Crystal	Symmetry	Method	Result
monoclinic Cr4Se3S	P2, no. 3	DFT-HSE06	theoretical band gap 1.52 eV
rhombohedral LuAgMgTe3	R3m, no. 160	DFT-r2SCAN	cell volume per atom 31.9 Å³ per atom
triclinic Na2BaBi2O5	P1, no. 1	r2SCAN+rVV10	density 6.70 g/cm³; energy above the convex hull of competing phases 50 meV/atom; cohesive energy (E_coh) 4.17 eV/atom
orthorhombic SrAuIn	Pnma, no. 62	DFT-PBE	density 8.17 g/cm³; energy above the convex hull of competing phases -36 meV/atom; cohesive energy (E_coh) 2.99 eV/atom; DOS(EF) 0.48 per eV per atom